How well do first-principles methods describe (NH4)2PtCl6 (Fm-3m)?

### Formation energy
| source | value | notes |
|---|---|---|
| r2SCAN+rVV10 | -0.749 eV/atom | calculated |
| experiment | -992 kJ/mol, or -0.605 eV/atom | formation enthalpy, 298 K |
| experiment | -984 kJ/mol, or -0.6 eV/atom | formation enthalpy, cubic |

### Density
| source | value | notes |
|---|---|---|
| r2SCAN+rVV10 | 3.21 g/cm³ | calculated |
| experiment | 3.06 g/cm³ | cubic |
| experiment | 3 g/cm³ | I1_1 cubic |
| experiment | 3.065 g/cm³ | I1_1 cubic |